We ran r2SCAN+rVV10 on Ca3SbAs (Pmmn) and found that its electron effective mass along a is 0.31 m0, its electron effective mass m_e* along the c direction is 0.54 m0 and its m_e* along b is 0.99 m0. We ran r2SCAN+rVV10 on Sr2I3Br (C2/m) and found that its m_e* along b is 0.50 m0, its electron effective mass at 17° from [10−1] is 1.1 m0 and its electron effective mass at 8° from [101] is 1.7 m0. We ran r2SCAN on CsZnF3 (cesium zinc trifluoride) (P63/mmc) and found that its in-plane (ab) electron effective mass is 0.55 m0 and its electron effective mass m_e* along the c direction is 0.45 m0. We ran r2SCAN+rVV10 on LaMnInSe3 (Cmcm) and found that its electron effective mass m_e* along the c direction is 2.3 m0, its electron effective mass along a is 5.4 m0 and its m_e* along b is 13 m0. We ran r2SCAN on Ca7SiN6 (Pbcn) and found that its electron effective mass m_e* along the c direction is 0.45 m0, its m_e* along b is 0.45 m0 and its electron effective mass along a is 0.54 m0. We ran r2SCAN on KVO2(SeO4)·H2O (P21/c) and found that its m_e* along b is 2.7 m0, its effective mass of electrons at an angle of 4° to the crystallographic c axis is 4.2 m0 and its effective mass of electrons at an angle of 4° to the normal of the (100) plane is 12 m0. We ran r2SCAN+rVV10 on Cs3CeSc2Te6 (C2/m) and found that its effective mass of electrons at an angle of 6° to the crystallographic c axis is 0.86 m0 and its conduction-band effective mass normal to that direction is 0.68 m0. We ran r2SCAN+U on Mg14ZnVO16 (Pmmm) and found that its electron effective mass m_e* along the c direction is 0.36 m0, its electron effective mass along a is 0.40 m0 and its m_e* along b is 0.41 m0. When C4H6MnO5 (Pna21) is calculated with r2SCAN+U+rVV10, the electron effective mass along a is 2.7 m0, the electron effective mass m_e* along the c direction is 2.8 m0 and the m_e* along b is 3.7 m0. When C11H14ClNOS (P21) is calculated with r2SCAN+rVV10, the electron mass 3° off the a-axis is 1.8 m0, the m_e* along b is 4.4 m0 and the electron effective mass at 3° from the normal to the ab plane is 12 m0. When Co3Mn(PO4)4 (Pm) is calculated with r2SCAN+U, the electron effective mass along a is 3.1 m0 and the m_e* along b is 3.5 m0. When Cs3Tl(SeO4)2 (P-3m1) is calculated with r2SCAN, the in-plane (ab) electron effective mass is 0.47 m0 and the electron effective mass m_e* along the c direction is 1.1 m0. We ran r2SCAN+U+rVV10 on TlMn2InBr8 (C2/m) and found that its m_e* along b is 1.1 m0 and its electron effective mass along a is 2.6 m0. We ran r2SCAN+rVV10 on GdInTe2 (R-3m) and found that its in-plane (ab) electron effective mass is 0.46 m0 and its electron effective mass m_e* along the c direction is 4.2 m0. We ran r2SCAN on AuTaS3 (Pnma) and found that its m_e* along b is 0.88 m0, its electron effective mass along a is 1.7 m0 and its electron effective mass m_e* along the c direction is 7.0 m0. When CuSbF5 (C2/c) is calculated with r2SCAN+rVV10, the effective mass of electrons at an angle of 11° to the crystallographic c axis is 8.8 m0, the effective mass of electrons at an angle of 11° to the normal of the (100) plane is 20 m0 and the m_e* along b is 40 m0. When HfGeSe6 (C2/m) is calculated with r2SCAN+rVV10, the effective mass of electrons at an angle of 7° to the crystallographic c axis is 0.12 m0, the m_e* along b is 0.15 m0 and the effective mass of electrons at an angle of 7° to the normal of the (100) plane is 1.1 m0. When La3SnO6 (R-3) is calculated with r2SCAN, the in-plane (ab) electron effective mass is 13 m0 and the electron effective mass m_e* along the c direction is 1.9 m0. We ran r2SCAN+rVV10 on C13H10N2O8 (P-1) and found that its m_e* along b is 2.5 m0 and its electron mass 20° off the a-axis is 38 m0. We ran r2SCAN+rVV10 on C16H24Cl4CuN2 (C2) and found that its m_e* along b is 12 m0. When KNa(O2)3 (P-1) is calculated with r2SCAN, the electron effective mass at 2° from [1−10] is 1.9 m0, the electron effective mass at 8° from [110] is 16 m0 and the electron effective mass at 6° from the normal to the ab plane is 31 m0. When NaWF6 (C2/m) is calculated with r2SCAN+U, the effective mass of electrons at an angle of 12° to the normal of the (100) plane is 19 m0, the m_e* along b is 21 m0 and the effective mass of electrons at an angle of 12° to the crystallographic c axis is 41 m0. When Ca4CeN4 (C2/m) is calculated with r2SCAN, the effective mass of electrons at an angle of 16° to the normal of the (100) plane is 0.41 m0, the m_e* along b is 0.60 m0 and the effective mass of electrons at an angle of 16° to the crystallographic c axis is 0.70 m0. When Ra2Cu2NpS5 (C2/m) is calculated with r2SCAN, the m_e* along b is 3.0 m0 and the electron effective mass at 19° from the normal to the ab plane is 21 m0.